Calculated properties

## Ir3HfB2 [P6/mmm]
r2SCAN meta-GGA results
magnetization M: 0.0 μ_B/atom